Computed values

* monoclinic HfO₂, Hf-site Sr adjacent to H at an interstitial site (Sr_Hf–Hᵢ), total magnetic moment 1 μB for q = 0 and 0 μB for q = -1: HSE (remark: one charge is never the lowest (negative U)) ΔQ (0/-1) 3.64 amu^½ Å, maximum atomic displacement between charge states 0 and -1 0.23 Å
* amorphous Ga-Zn-O with Ga:Zn = 1:5, O atom (bonded to 1 Ga and 2 Zn; 3.10 Å from the defect) at an O vacancy holding one H (charge +1; as H on metal; the missing O was bonded to 1 Ga and 2 Zn; nearest metals Ga at 1.9 Å, Zn at 2.0 Å, Zn at 2.6 Å, Zn at 2.8 Å and Zn at 2.9 Å): r²SCAN (remark: such values missed their lab check; a learned potential made the glass; includes a lasting rearrangement of the glass; the sign means little, as η is near 1) ¹⁷O quadrupole coupling C_Q (eQV_zz/h) -3.86 MHz, electric-field-gradient (EFG) asymmetry η 0.92
* amorphous InGaZnO4, O atom (bonded to 4 In; 3.64 Å from the defect) at an O vacancy (charge +2; the missing O was bonded to 1 In, 1 Ga and 1 Zn; nearest metals In at 2.1 Å, Ga at 2.3 Å, Zn at 2.4 Å, In at 3.0 Å and In at 3.4 Å): HSE06 on r2SCAN geometries (remark: such values missed their lab check; a learned potential made the glass) ¹⁷O quadrupole coupling C_Q (eQV_zz/h) -3.08 MHz
* gas-phase electron-impact dissociative ionization Ti(SiH₃)Cl₃ + e⁻ → Ti(SiH₃)Cl₂⁺ (rearranged) + Cl + 2e⁻: ωB97M-V//ωB97X-D3(BJ) (remark: not checked against measurements; unsure, as CCSD(T) disagrees) thermochemical threshold Eth(0 K) 11.71 eV
* Mg₃Sn (P6₃/mmc, hexagonal), r2SCAN lattice parameters and atomic positions: r2SCAN+SOC + Boltzmann transport with a constant mean free path (remark: not checked against measurements) [ρ(B) − ρ(0)]/ρ(0) (orbital, B ⊥ J, mean of three axes, Bλ = 100 T nm) 2.9 %, [ρ(B) − ρ(0)]/ρ(0) (orbital, B ⊥ J, mean of three axes, Bλ = 1000 T nm) 78 %, orbital Δρ/ρ (B ∥ I, three-axis average, Bℓ = 100 T nm) 1.3 %, orbital Δρ/ρ (B ∥ I, three-axis average, Bℓ = 1000 T nm) 22 %
* amorphous In-Ga-Zn oxide (In:Ga:Zn = 4:1:1), Ga atom (bonded to 5 O; 3.91 Å from the defect) at an O vacancy holding two H (charge 0; as two H on metals; the missing O was bonded to 3 In and 1 Ga; nearest metals In at 2.2 Å, In at 2.2 Å, In at 2.2 Å, Ga at 2.3 Å and In at 3.1 Å): LAK on r2SCAN geometries (remark: such values missed their lab check; a learned potential made the glass) C_Q(⁷¹Ga) 6.7 MHz
* amorphous InGaZnO_x (In/Ga/Zn molar ratio 2/1/3), O atom (bonded to 1 Ga and 2 Zn; to 1 In, 1 Ga and 1 Zn without the defect; 2.42 Å from the defect) at interstitial H (charge -1; as H on metal; nearest metals In at 1.7 Å, Ga at 2.6 Å, Zn at 2.7 Å, Ga at 2.8 Å and Zn at 3.1 Å): r²SCAN (remark: such values missed their lab check; a learned potential made the glass; usually not the lowest form at this charge; includes a lasting rearrangement of the glass) ¹⁷O quadrupole coupling C_Q (eQV_zz/h) 4.41 MHz, electric-field-gradient (EFG) asymmetry η 0.66
* Cu (Fm-3m, cubic), under uniaxial strain perpendicular to (110), in-plane lattice parameters fixed: r²SCAN (remark: not checked against measurements; in r2SCAN an instability sets in before the peak) theoretical strength σth without Poisson contraction (uniaxial strain, first Cauchy stress peak) 22.5 GPa, engineering tensile strain at peak stress 39 %, ideal strength σ_max normalised to the longitudinal elastic modulus 0.085